{"compound": "Sr₂In₂Se₅", "space_group": "Ima2", "method": "r2SCAN meta-GGA", "calculated lowest direct bandgap [eV]": 0.535}